Computed values

- thorium oxyselenide [#129]: r2SCAN+SOC (remark: The undoped crystal's own electrons and holes change the coefficient by 10 μV/K or more up to 10¹⁸ per cm³ at 900 K, and the second set's often at heavier doping and lower temperature too. Those values hang on the gap, and on giving electrons and holes the same relaxation time. r2SCAN usually makes a gap too narrow. HSE06 gives these bands a gap of 1.36 eV) undoped Seebeck coefficient with scattering by density of states (600 K) -94 μV/K, undoped Seebeck coefficient with scattering by density of states (900 K) -188 μV/K